DFT results

| compound | space group | case | experiment | method | remark | result |
|---|---|---|---|---|---|---|
| Pt$_4$Ni$_3$ | R3 | non-spin-polarized | - | rVV10 | - | near-Fermi-level density of states (DOS, window half-width ≈ 0.4 eV) 1.993 states/eV per atom; relative energy E$_{rel}$ (FM-initialized state taken as zero) 54.17 meV per Ni atom |
| YNiS$_3$ | Pnma | -3% biaxial strain parallel to (001) | - | DFT-LDA | - | near-Fermi-level density of states (DOS, window half-width ≈ 0.4 eV) 0.536 states/eV per atom |
| CaAg$_2$Se$_4$ | I4$_1$/a | - | - | r2SCAN meta-GGA | - | near-Fermi-level density of states (DOS, window half-width ≈ 0.4 eV) 0.285 states/eV per atom |
| Sc$_6$AsP$_2$Sb$_3$ | C2/m | -1.5% biaxial strain parallel to (010) | - | HSE12s+SOC | - | near-Fermi-level density of states (DOS, window half-width ≈ 0.4 eV) 0.147 states/eV per atom |
| LiNbIrAl | P$\bar{4}$2m | +0.8% biaxial strain parallel to (100) | - | r2SCAN+SOC | - | near-Fermi-level density of states (DOS, window half-width ≈ 0.4 eV) 0.197 states/eV per atom |
| ZrMoSi | Pnma | - | - | DFT-LDA | - | near-Fermi-level density of states (DOS, window half-width ≈ 0.4 eV) 0.490 states/eV per atom |
| Ir$_7$Ni$_5$ | Pmm2 | cell parameters taken from Co$_7$Ni$_5$ | - | DFT (PBEsol) | - | near-Fermi-level density of states (DOS, window half-width ≈ 0.4 eV) 1.091 states/eV per atom |
| ScICl | C2/m | - | - | r2SCAN+D3(BJ) | - | near-Fermi-level density of states (DOS, window half-width ≈ 0.4 eV) 0.740 states/eV per atom |
| Co4Pd5PtNi2 | P1 | P1 order with 40% unlike pairs | - | r2SCAN+rVV10 | - | near-Fermi-level density of states (DOS, window half-width ≈ 0.4 eV) 0.862 states/eV per atom; spin polarization around the Fermi energy -64.87 %; maximum local spin moment 2.177 Bohr magnetons |
| Mn3Pt | P-4m2 | +3% biaxial strain in the (100) plane | unstrained Mn3Pt (phase not stated): ordered moment 3 μB (for Mn, triangular structure, neutron diffraction) | r2SCAN meta-GGA | - | near-Fermi-level density of states (DOS, window half-width ≈ 0.4 eV) 0.583 states/eV per atom; maximum local spin moment 3.494 Bohr magnetons |
| ordered Ba$_{0.5}$Sr$_{0.5}$Co$_2$P$_4$ | P4/mmm | +1% biaxial strain parallel to (001) | - | DFT (PBEsol) | - | near-Fermi-level density of states (DOS, window half-width ≈ 0.4 eV) 0.566 states/eV per atom; ⟨σ$_∥$⟩ (tension positive) 2.182 GPa |
| Nb$_7$Ni | R$\bar{3}$m | - | - | r2SCAN meta-GGA | - | near-Fermi-level density of states (DOS, window half-width ≈ 0.4 eV) 0.944 states/eV per atom |
| In$_6$NSb$_5$ | Pmm2 | - | - | MGGAC | - | near-Fermi-level density of states (DOS, window half-width ≈ 0.4 eV) 0.081 states/eV per atom |
| Mo3PtS7Te | Pm | -2.4% uniaxial strain along [100] | - | r2SCAN+D3(BJ) | doubtful: the average over energy may be far from the value at the Fermi level itself, and can even change the other way | near-Fermi-level density of states (DOS, window half-width ≈ 0.4 eV) 0.131 states/eV per atom |
| Sc8B2N2Se3S | C2/m | on the lattice of Sc8C2N2Se3S | - | BEEF-vdW | - | near-Fermi-level density of states (DOS, window half-width ≈ 0.4 eV) 0.227 states/eV per atom |
| Ti$_2$Nb$_2$WRu$_3$ | P4mm | P4mm ordered phase, 33% dissimilar pairs | - | MS-PBEl | - | near-Fermi-level density of states (DOS, window half-width ≈ 0.4 eV) 0.557 states/eV per atom |
| TiPt$_4$S$_3$Se$_7$ | P3m1 | - | - | v2-sregTM | - | near-Fermi-level density of states (DOS, window half-width ≈ 0.4 eV) 0.197 states/eV per atom |
| AuSn$_2$Sb$_3$ | Cc | - | - | r2SCAN meta-GGA | - | near-Fermi-level density of states (DOS, window half-width ≈ 0.4 eV) 0.161 states/eV per atom |
| PdFe$_5$B$_2$ | Immm | non-spin-polarized | - | TASK | - | near-Fermi-level density of states (DOS, window half-width ≈ 0.4 eV) 1.331 states/eV per atom |
| Nb2Sn2S7Se | P3m1 | at 1 GPa | - | DFT (PBEsol) | - | near-Fermi-level density of states (DOS, window half-width ≈ 0.4 eV) 0.352 states/eV per atom |
| NbCo$_6$Ti$_5$ | Cmmm | at 8 gigapascals | - | mBEEF | doubtful: the average over energy may be far from the value at the Fermi level itself, and can even change the other way | near-Fermi-level density of states (DOS, window half-width ≈ 0.4 eV) 0.655 states/eV per atom |
| Bi$_5$GeS$_5$ | C2/m | - | - | WC | - | near-Fermi-level density of states (DOS, window half-width ≈ 0.4 eV) 0.378 states/eV per atom |
| Hf$_4$MoSe$_5$Te$_5$ | P3m1 | - | - | rev-vdW-DF2 | - | near-Fermi-level density of states (DOS, window half-width ≈ 0.4 eV) 0.403 states/eV per atom |
| Cd$_3$Hg$_4$S$_3$Se$_4$ | R3m | cell parameters taken from Cd$_3$Pb$_4$S$_3$Se$_4$ | - | r2SCAN meta-GGA | doubtful: a control may not isolate what it is meant to, or may not be quite as described | near-Fermi-level density of states (DOS, window half-width ≈ 0.4 eV) 0.162 states/eV per atom |
| Co$_5$Pt$_6$ | Immm | - | - | DFT-LDA | - | near-Fermi-level density of states (DOS, window half-width ≈ 0.4 eV) 1.377 states/eV per atom; spin polarization around the Fermi energy -40.05 %; maximum local spin moment 1.825 Bohr magnetons |
| Ta$_2$V$_2$CrRh | P$\bar{1}$ | - | - | DFT (PBEsol) | - | near-Fermi-level density of states (DOS, window half-width ≈ 0.4 eV) 0.800 states/eV per atom; ΔE vs. Amm2 order 24.83 meV/atom |
| La$_2$Fe$_4$RhB$_4$ | Fmmm | - | - | DFT (PBEsol) | - | near-Fermi-level density of states (DOS, window half-width ≈ 0.4 eV) 0.730 states/eV per atom; spin polarization around the Fermi energy -40.04 %; maximum local spin moment 1.190 Bohr magnetons |
| NbPt4SSe9 | P3m1 | - | - | TASK | - | near-Fermi-level density of states (DOS, window half-width ≈ 0.4 eV) 0.195 states/eV per atom |
| La5Cd2Sn | I4/mcm | -3.6% biaxial strain in the (001) plane | - | DFT (PBEsol) | - | near-Fermi-level density of states (DOS, window half-width ≈ 0.4 eV) 1.381 states/eV per atom; total energy per atom referenced to zero strain 15.38 meV/atom; ⟨σ$_∥$⟩ (tension positive) -1.586 GPa |
| Ag$_{10}$AlCd | C2/m | -2.25% biaxial strain parallel to (010) | - | TM | - | near-Fermi-level density of states (DOS, window half-width ≈ 0.4 eV) 0.281 states/eV per atom |
| La$_2$Cu$_2$O$_5$ | Pbam | - | - | rev-vdW-DF2 | - | near-Fermi-level density of states (DOS, window half-width ≈ 0.4 eV) 0.242 states/eV per atom |
| Ta2WPtSe8 | P-6m2 | - | - | vdW-DF3-opt1 | - | near-Fermi-level density of states (DOS, window half-width ≈ 0.4 eV) 0.543 states/eV per atom |